| compound | system | functional | remark | dissociation energy at 0 K [eV] |
|---|---|---|---|---|
| the gas-phase dissociation PS⁺ → P⁺ + S | - | ωB97M-V//ωB97X-D3(BJ) | not checked against measurements | 7.03 |
| gas-phase dissociation Ta(NtBu)H⁻ → Ta(NtBu) + H⁻ | - | ωB97M-V//ωB97X-D3(BJ) | not checked against measurements | 2.84 |
| gas-phase dissociation HfCl3(NMe2)⁺ → HfCl2(NMe2) + Cl⁺ | - | ωB97M-V//ωB97X-D3(BJ) | not checked against measurements | 9.76 |
| bond cleavage in gaseous ReO<sub>2</sub>(OH)⁻ yielding ReO(OH)⁻ and a neutral O atom | - | ωB97M-V//ωB97X-D3(BJ) | not checked against measurements | 6.94 |
| cleavage of free ReO<sub>3</sub>F⁺ into ReO<sub>3</sub> and F with the charge retained on the F fragment | - | ωB97M-V//ωB97X-D3(BJ) | not checked against measurements | 10.53 |
| bond cleavage in isolated Ta(CF<sub>3</sub>)Cl<sub>4</sub>⁻ giving TaCl<sub>4</sub>⁻ + CF<sub>3</sub> | - | ωB97M-V//ωB97X-D3(BJ) | not checked against measurements; a ground state's spin is unsure | 3.10 |
| bond cleavage in gaseous OsH<sub>2</sub>⁻ yielding OsH⁻ and a neutral H atom | - | ωB97M-V//ωB97X-D3(BJ) | not checked against measurements; a ground state's spin is unsure | 3.41 |
| gas-phase fragmentation of the GaOBr⁻ anion to Br⁻ and neutral GaO | - | ωB97M-V//ωB97X-D3(BJ) | not checked against measurements | 1.64 |
| the gas-phase dissociation SnH3(NH2)⁻ → SnH2(NH2) + H⁻ | - | ωB97M-V//ωB97X-D3(BJ) | not checked against measurements; the ion is at best metastable | 1.98 |
| the gas-phase dissociation ScCl2(SMe)⁺ → ScCl(SMe)⁺ + Cl | - | ωB97M-V//ωB97X-D3(BJ) | not checked against measurements | 2.83 |
| reaction PtBr⁺(g) → Pt(g) + Br⁺(g) | - | ωB97M-V//ωB97X-D3(BJ) | not checked against measurements; includes a large, rough spin-orbit shift; a ground state's spin is unsure | 5.27 |
| gas-phase dissociation AlPhCl⁻ → AlCl⁻ + Ph | - | ωB97M-V//ωB97X-D3(BJ) | not checked against measurements | 3.60 |
| gas-phase dissociation ZrCl4(OMe2)⁻ → ZrCl3(OMe2)⁻ + Cl | - | ωB97M-V//ωB97X-D3(BJ) | not checked against measurements; a ground state's spin is unsure; spin-contaminated | 5.27 |
| the gas-phase dissociation NHiPr⁺ (rearranged) → (CH3)2CNH⁺ + H | parent molecule: isopropylaminyl radical | ωB97M-V//ωB97X-D3(BJ) | not checked against measurements | 5.22 |
| gas-phase fragmentation of the SF<sub>3</sub>Br⁻ anion to Br⁻ and neutral SF<sub>3</sub> | - | ωB97M-V//ωB97X-D3(BJ) | not checked against measurements | 0.99 |
| the gas-phase dissociation C2F2⁺ → C2F + F⁺ | parent molecule: difluoroacetylene | ωB97M-V//ωB97X-D3(BJ) | not checked against measurements | 11.91 |